First-principles data

Formula	Case	Method	Remark	Result
gaseous PN	name: phosphorus mononitride	PBE0-D3(BJ)//ωB97X-D3(BJ)	-	VIE 11.77 eV
Cu(111) (clean surface)	reaction HfCp(NMe2)3 → Hf(C5H5)(NMe2)2* + NMe2* (HfCp(NMe2)3 = (cyclopentadienyl)tris(dimethylamido)hafnium) at a full inhibitor layer of acetylacetone (enol) (bound by Hacac → C5H7O2* + ½ H2; 2.7 per nm²), less one molecule per cell,, 1.48 nm² supercell, gas pressure 10 Pa	transition-state theory on optB88-vdW//r2SCAN+rVV10	not checked against measurements; an unconfirmed saddle; the inhibitors move aside, over an unknown barrier; with estimated vibrations	log10 of the rate constant from the adsorbed state in s⁻¹ at 250 °C -4.0